DFT results

* S on O's site near the interface of amorphous HfO2 on monolayer MoS2, 1.2 Å into the amorphous HfO2 from interface 1, at a site bonded to 3 Hf: HISS (remark: one site in one model; shallow levels aren't counted; includes a wider rearrangement of the stack; a more oxidized form may be more stable; a charge that is stable in HSE06 wasn't tried in r2SCAN) stable defect charge at EF = EV of 1L-MoS2 6 e, charge state with the lowest formation energy for EF at the CBM of ML MoS2 0.00 e